Calculated properties

Task: estimate the transition-state theory on r2SCAN+rVV10 result for the reaction MoCl5 → MoCl4* + Cl* at a full inhibitor layer of phenylphosphonic acid (bound by PhPO3H2 → PC6H6O3* + ½ H2; 2.0 per nm²) on W(110) (clean surface) (1.48 nm² supercell, gas pressure 10 Pa) (remark: not checked against measurements; from a constrained structure, not a true saddle; the adsorbed precursor is ionized, so this holds only at about one per cell; with estimated vibrations).
Answer: log10(r$_{net}$ / s⁻¹) per site at 250 °C, competing reactions neglected -12.5, log10(r$_{net}$ / s⁻¹) per site at 400 °C, competing reactions neglected -7.2 and log10(r$_{net}$ / s⁻¹) per site at 550 °C, competing reactions neglected -3.8

Task: estimate the transition-state theory on optB88-vdW//r2SCAN+rVV10 result for the reaction O-H* + Ru(EtCp)2 → O-Ru(EtCp)* + EtCpH (Ru(EtCp)2 = bis(ethylcyclopentadienyl)ruthenium) at a full inhibitor layer of bis(dimethylamino)dimethylsilane (bound by SiMe2(NMe2)2 + H* → SiC4H12N* + C2H7N; 2.0 per nm²) on model native oxide of Mo: a-MoO$_{3}$, 4.1 OH nm⁻² (1.46 nm² supercell, gas pressure 10 Pa) (remark: not checked against measurements; a higher saddle may lie on the way; a spectator ligand has slipped on or left its metal; a structure isn't fully relaxed; no saddle was found; one patch of a glass that a learned potential made; the products lie above the transition state; with estimated vibrations).
Answer: log10(r$_{net}$ / s⁻¹) per site at 150 °C, competing reactions neglected -16.8, log10(r$_{net}$ / s⁻¹) per site at 250 °C, competing reactions neglected -13.7 and log10(r$_{net}$ / s⁻¹) per site at 350 °C, competing reactions neglected -11.6

Task: estimate the transition-state theory on rev-vdW-DF2//r2SCAN+rVV10 result for the reaction C6H5S* + H2 → PhSH + H* at a full inhibitor layer of benzenethiol (bound by PhSH → C6H5S* + ½ H2; 5.4 per nm²) on Cu(111) (clean surface) (1.48 nm² supercell, gas pressure 10 Pa) (remark: r2SCAN+rVV10 missed its lab check on layers' densities and losses; a higher saddle may lie on the way; may be too slow, as its settled product isn't used; the loss may only thin the layer).
Answer: log10(r$_{net}$ / s⁻¹) per site at 150 °C, competing reactions neglected -8.1, log10(r$_{net}$ / s⁻¹) per site at 250 °C, competing reactions neglected -5.9, log10(r$_{net}$ / s⁻¹) per site at 350 °C, competing reactions neglected -4.5 and log10(r$_{net}$ / s⁻¹) per site at 450 °C, competing reactions neglected -3.4

Q: What does transition-state theory on HSE06-D3(BJ)//r2SCAN+rVV10 give for the reaction O-[C3H9Si]* + Co(iPr-amd)2 → O-Co(iPr-amd)* + [C3H9Si]iPr-amd (Co(iPr-amd)2 = bis(N,N'-diisopropylacetamidinato)cobalt) at a full inhibitor layer of (dimethylamino)trimethylsilane (bound by SiMe3(NMe2) + H* → SiC3H9* + C2H7N; 2.8 per nm²), less one molecule per cell, on amorphous SiO$_{2}$ with 4.1 OH/nm² (1.45 nm² supercell, gas pressure 10 Pa) (remark: not checked against measurements; a higher saddle may lie on the way; an unconfirmed saddle; one patch of a glass that a learned potential made; the separated products may be too high; the slab has a lower form; with estimated vibrations)?
A: The log10(r$_{net}$ / s⁻¹) per site at 150 °C, competing reactions neglected is -38.6, the log10(r$_{net}$ / s⁻¹) per site at 250 °C, competing reactions neglected is -32.2 and the log10(r$_{net}$ / s⁻¹) per site at 350 °C, competing reactions neglected is -27.8.

Task: estimate the transition-state theory on rev-vdW-DF2//r2SCAN+rVV10 result for the reaction MoCl5 → MoCl4* + Cl* at a full inhibitor layer of pinacolborane (bound by HBpin → BC6H12O2* + ½ H2; 2.6 per nm²) on Mo(110) (clean surface) (1.54 nm² supercell, gas pressure 10 Pa) (remark: not checked against measurements; each molecule is taken to wait as the bound ion; from a constrained structure, not a true saddle; other bonds change too; the adsorbed precursor is ionized, so this holds only at about one per cell; the top may be a constrained point on the way into the layer; with estimated vibrations).
Answer: log10(r$_{net}$ / s⁻¹) per site at 250 °C, competing reactions neglected -5.4, log10(r$_{net}$ / s⁻¹) per site at 400 °C, competing reactions neglected -1.8 and log10(r$_{net}$ / s⁻¹) per site at 550 °C, competing reactions neglected -1.3

Q: What does transition-state theory on rev-vdW-DF2//r2SCAN+rVV10 give for the reaction O-H* + Hf(NMe2)4 → O-Hf(NMe2)3* + HNMe2 (Hf(NMe2)4 = tetrakis(dimethylamido)hafnium) at a full inhibitor layer of 1,2-ethanedithiol (bound by ethanedithiol + OH* → C2H5S2* + H2O; 3.3 per nm²) on amorphous HfO$_{2}$ with 6.7 OH/nm² (1.19 nm² supercell, gas pressure 10 Pa) (remark: not checked against measurements; a surface atom is drawn up, over an unknown barrier; from a constrained structure, not a true saddle; one patch of a glass that a learned potential made; with estimated vibrations)?
A: The log10(r$_{net}$ / s⁻¹) per site at 150 °C, competing reactions neglected is -18.2, the log10(r$_{net}$ / s⁻¹) per site at 250 °C, competing reactions neglected is -15.8 and the log10(r$_{net}$ / s⁻¹) per site at 350 °C, competing reactions neglected is -14.1.

Task: estimate the transition-state theory on r2SCAN+rVV10 result for the reaction MoCl5 → MoCl4* + Cl* at a full inhibitor layer of octylphosphonic acid (bound by OctPO3H2 → PC8H18O3* + ½ H2; 5.0 per nm²) on bare TiN(100) slab (1.78 nm² supercell, gas pressure 10 Pa) (remark: not checked against measurements; a product has no bond to the surface, and might desorb; an unconfirmed saddle; the adsorbed precursor is ionized, so this holds only at about one per cell; the product can fall back, so it assumes a further step that takes 1 s; with estimated vibrations).
Answer: log10(r$_{net}$ / s⁻¹) per site at 250 °C, competing reactions neglected 0.8, log10(r$_{net}$ / s⁻¹) per site at 400 °C, competing reactions neglected 0.0 and log10(r$_{net}$ / s⁻¹) per site at 550 °C, competing reactions neglected -2.2

Q: What does transition-state theory on r2SCAN+rVV10 give for the reaction Ru(tmm)(CO)3 → RuC7H6O3* (in which the surface's O-H bond parts; Ru(tmm)(CO)3 = tricarbonyl(trimethylenemethane)ruthenium) at a full inhibitor layer of butanethiol (bound by BuSH + OH* → C4H9S* + H2O; 5.8 per nm²), less one molecule per cell, on hydroxylated hexagonal La2O3(0001), with 10.0 OH per nm² (1.20 nm² cell, gas at 10 Pa) (remark: not checked against measurements; a higher saddle may lie on the way; an unconfirmed saddle; other bonds change too; the product can fall back, so it assumes a further step that takes 1 s; the slab has a lower form; the surface has many forms, and lower ones may exist; with estimated vibrations)?
A: The log10(r$_{net}$ / s⁻¹) per site at 150 °C, competing reactions neglected is -32.8, the log10(r$_{net}$ / s⁻¹) per site at 250 °C, competing reactions neglected is -29.4 and the log10(r$_{net}$ / s⁻¹) per site at 350 °C, competing reactions neglected is -27.1.

Task: estimate the transition-state theory on optB88-vdW//r2SCAN+rVV10 result for the reaction MoF6 → MoF5* + F* (with one of the surface's O pulled off it and onto the Mo) on amorphous InGaZnO$_{4}$ with 6.9 OH/nm² (1.16 nm² supercell, gas pressure 10 Pa) (remark: r2SCAN+rVV10 missed its lab check on sticking probabilities; a lower, reacted state exists; an approximate top, which may be no true saddle; includes a rearrangement of the surface; one patch of a glass that a learned potential made; other bonds change too; the product can fall back, so it assumes a further step that takes 1 s; the saddle covers only part of the step; the saddle may be that of another motion; the slab has a lower form; with estimated vibrations).
Answer: log10(r$_{net}$ / s⁻¹) per site at 150 °C, competing reactions neglected 2.4, log10(r$_{net}$ / s⁻¹) per site at 250 °C, competing reactions neglected 2.2, log10(r$_{net}$ / s⁻¹) per site at 350 °C, competing reactions neglected 2.1 and log10(r$_{net}$ / s⁻¹) per site at 450 °C, competing reactions neglected 1.3

Task: estimate the transition-state theory on rev-vdW-DF2//r2SCAN+rVV10 result for the reaction Ru(tmm)(CO)3 → Ru(tmm)(CO)2* + CO* (Ru(tmm)(CO)3 = tricarbonyl(trimethylenemethane)ruthenium) at a full inhibitor layer of diethyl disulfide (bound by Et2S2 → 2 C2H5S*; 2.5 per nm²), less one molecule per cell, on Ru(0001) (clean surface) (1.57 nm² supercell, gas pressure 10 Pa) (remark: not checked against measurements; from a constrained structure, not a true saddle; the inhibitors move aside, over an unknown barrier; with estimated vibrations).
Answer: log10(r$_{net}$ / s⁻¹) per site at 150 °C, competing reactions neglected 4.2, log10(r$_{net}$ / s⁻¹) per site at 250 °C, competing reactions neglected 4.2 and log10(r$_{net}$ / s⁻¹) per site at 350 °C, competing reactions neglected 4.1

Task: estimate the transition-state theory on rev-vdW-DF2//r2SCAN+rVV10 result for the reaction MoCl5 → MoCl4* + Cl* on bare tetragonal W$_{2}$N(001), β-Mo$_{2}$N-type (1.46 nm² supercell, gas pressure 10 Pa) (remark: this method missed its lab check on sticking probabilities; its electronic state is in doubt; no saddle was found; the product can fall back, so it assumes a further step that takes 1 s; the slab has a lower form).
Answer: log10(r$_{net}$ / s⁻¹) per site at 150 °C, competing reactions neglected -1.5, log10(r$_{net}$ / s⁻¹) per site at 250 °C, competing reactions neglected -1.1, log10(r$_{net}$ / s⁻¹) per site at 350 °C, competing reactions neglected -0.8 and log10(r$_{net}$ / s⁻¹) per site at 450 °C, competing reactions neglected -0.6

Q: What does transition-state theory on optB88-vdW//r2SCAN+rVV10 give for the reaction N-H* + RuO4 → N-RuO3(OH)* on Si(100)-(2×1) with one Si–NH$_{2}$ and one Si–H per dimer and all Si–NH$_{2}$ sites along the same edge of the row (1.18 nm² supercell, gas pressure 10 Pa) (remark: r2SCAN+rVV10 missed its lab check on sticking probabilities; a lower, reacted state exists; an electron probably moves on adsorption; the product can fall back, so it assumes a further step that takes 1 s; with estimated vibrations)?
A: The log10(r$_{net}$ / s⁻¹) per site at 150 °C, competing reactions neglected is -16.6, the log10(r$_{net}$ / s⁻¹) per site at 250 °C, competing reactions neglected is -15.9, the log10(r$_{net}$ / s⁻¹) per site at 350 °C, competing reactions neglected is -15.5 and the log10(r$_{net}$ / s⁻¹) per site at 450 °C, competing reactions neglected is -15.2.